Calculated properties

Crystal	Symmetry	Case	Theory	Remark	Result
gaseous Co(CO)2(NO)(N2)⁺	-	doublet, cation of: dicarbonyl(dinitrogen)(nitrosyl)cobalt	ωB97X-D3(BJ)	-	maximum bond angle θ(C-Co-N) 113 degrees; bond angle ∠(N–Co–N) 136 degrees
wurtzite gallium nitride	-	oxygen interstitial, isotropic average, with 1e20 neutral defects per cm³	HSE06 (partly with r2SCAN force constants) + T-matrix and Boltzmann transport	the same calculation in r2SCAN missed its lab check	phononic thermal conductivity k$_{ph}$ at 200 K 122 W m⁻¹ K⁻¹; phononic thermal conductivity k$_{ph}$ at 400 K 77.2 W m⁻¹ K⁻¹; phononic thermal conductivity k$_{ph}$ at 600 K 57.7 W m⁻¹ K⁻¹
trimolybdenum silicide	Pm$\bar{3}$n, #223	unsupported 0.78-nm-thick nanosheet with (110) faces, made, 9 atomic layers, Si-terminated on both sides, T = 300 K, transport along [1$\bar{1}$0]	RPBE on rescaled r2SCAN geometries	not checked against measurements	Sharvin conductance per unit width with E$_F$ shifted by -0.2 eV 4.85 G₀/nm; Sharvin conductance per unit width with E$_F$ shifted by -0.1 eV 5.54 G₀/nm; Sharvin conductance per unit width with E$_F$ shifted by +0.1 eV 4.22 G₀/nm; Sharvin conductance per unit width with E$_F$ shifted by +0.2 eV 4.75 G₀/nm
(001)-(2×1) surface of Si, clean away from the reaction site	-	reaction Si2H5* → SiH2* + SiH3* (decomposition of an adsorbed fragment; the group's SiH3 moves to a surface Si atom that is three or more bonds from its site, and its Si atom bonds to a surface Si atom that is bonded to its site) at neighbouring atoms of two dimers in one row (Si-Si2H5 and Si-H), periodic surface cell, 2.36 nm²	HSE06-D3(BJ)//r2SCAN+rVV10	r2SCAN+rVV10 missed its lab check on barriers; a bare dimer is flat rather than buckled in some state; a spin crossing wasn't calculated; an unconfirmed saddle	activation barrier 0.85 eV; reverse activation barrier E$_a$(rev) 1.59 eV
amorphous indium gallium zinc oxide with an atomic ratio of In:Ga:Zn = 1:3:2	-	Zn atom (bonded to 4 O; 3.38 Å from the defect) at an O vacancy (charge 0; the missing O was bonded to 1 In, 1 Ga and 1 Zn; nearest metals Zn at 1.5 Å, Ga at 1.6 Å, In at 2.5 Å, Ga at 3.1 Å and Ga at 3.1 Å)	HSE06 on r2SCAN geometries	such values missed their lab check; a learned potential made the glass	⁶⁷Zn C_Q 8.2 MHz
PtTl$_2$	I4/mcm, #140	geometry optimized at the r²SCAN level	HSE06	-	ballistic conductance per unit area across the (001) plane 0.425 ×10¹⁵ S/m²; ballistic conductance per unit area across the (100) plane 0.531 ×10¹⁵ S/m²; ballistic conductance per unit area across the (110) plane 0.502 ×10¹⁵ S/m²; ballistic conductance per unit area across the (101) plane 0.443 ×10¹⁵ S/m²; ballistic conductance per unit area across the (111) plane 0.472 ×10¹⁵ S/m²
amorphous Ga-Zn-O with Ga:Zn = 5:1	-	Zn atom (bonded to 3 O; to 4 O without the defect; 1.56 Å from the defect) at an O vacancy (charge 0; the missing O was bonded to 2 Ga and 2 Zn; nearest metals Zn at 1.6 Å, Ga at 1.6 Å, Zn at 2.2 Å, Ga at 2.3 Å and Ga at 3.2 Å)	HSE06 on r2SCAN geometries	such values missed their lab check; a learned potential made the glass	⁶⁷Zn C_Q -10.8 MHz
amorphous InGaZnO$_4$	-	Zn atom (bonded to 5 O; 2.47 Å from the defect) at interstitial H (charge -1; as a hydroxyl; nearest metals Zn at 2.4 Å, Zn at 2.4 Å, Zn at 2.5 Å, In at 2.7 Å and Ga at 2.8 Å)	r2SCAN	not checked against measurements; a learned potential made the glass; metals trap two of the electrons, and in HSE06 such forms are almost never as stable as charge +1; includes a lasting rearrangement of the glass; without the cell's charged background, about 0.2 eV higher per unit of positive charge; with the core hole its sign may differ	initial-state ΔBE(Zn 1s) vs. the Zn mean in the defect-free film 0.08 eV; initial-state Zn 1s core-level shift (CLS) from the same atom's binding energy in the pristine structure 0.10 eV
isolated slab with 12 metal-atom layers built from bulk ferroelectric Pca21 HfO$_2$ in the (101) orientation	-	polar along c, both faces bare	LDA on r2SCAN+rVV10 geometries	not checked against measurements; it may have no barrier to the lower form; only metastable	vacuum-level shift on going from the negatively to the positively polarised face -3.74 eV
In$_2$Bi	P6$_3$/mmc, #194	geometry optimized at the r²SCAN level	r2SCAN + spin-orbit coupling	without dispersion, so weakly bound layers or chains may lie too far apart	average carrier speed at the Fermi level 9.15 ×10⁵ m/s
gas-phase reaction SnH3(CF3) → SnH2 + CHF3	-	-	PBE0-D3(BJ)	-	absolute wavenumber of the transition state's imaginary normal mode 1038 cm^-1; R$_{TS}$(Sn-H) for bond breaking 1.721 angstrom; R$_{TS}$(Sn-C) for bond breaking 2.614 angstrom; C-H distance of the forming bond at the TS 1.717 angstrom
Ti(HF)(NH)F$_3$ adsorbed on TiN(100) exposing both N and Ti atoms	-	-	rev-vdW-DF2	some starts fell apart, so it may be short-lived	r(Ti–N) within the adsorbate 1.81 angstrom; r(N–H) within the adsorbate 1.02 angstrom
B-tantalum pentoxide	-	chromium interstitial	DD-RSH-CAM	a lower state may be missing; less sure for a partly filled d or f shell; a charge may not be stable; this method missed its lab check	E(4+/3+) - E$_{VBM}$ 1.12 eV; E$_{CBM}$ - E(4+/3+) 4.53 eV
gas-phase ion-pair formation e⁻ + InF3(py) → InF2(py)⁺ + F⁻ + e⁻	-	py: pyridine	r2SCAN-D4//ωB97X-D3(BJ)	not checked against measurements	0 K thermochemical threshold energy 8.40 eV
gaseous In(vinyl)	-	name: vinylindium	ωB97X-D3(BJ)	-	net atomic charge of indium in the Hirshfeld scheme 0.30 e; Hirshfeld charge of the vinyl ligand -0.30 e
the reaction Mo((CH3)3CN)2(N(CH3)2)(NH2)* + H* → Mo((CH3)3CN)2(NH2)* + HN(CH3)2* on Mo/N-terminated β-Mo2N(001)	-	-	harmonic transition-state theory on r2SCAN+rVV10//rev-vdW-DF2	the same calculation in rev-vdW-DF2 missed its lab check on barriers; the program warned about an electronic state; the saddle is only one stage's, and another may be higher; DFT didn't follow the whole path	log10 of the forward rate constant in s⁻¹ at 200 °C, per site at unit coverages -6.4; log10 of the forward rate constant in s⁻¹ at 300 °C, per site at unit coverages -3.0; log10 of the forward rate constant in s⁻¹ at 400 °C, per site at unit coverages -0.6; common logarithm of the rate constant of the back reaction in s⁻¹ per site, at 300 °C and unit coverages 4.4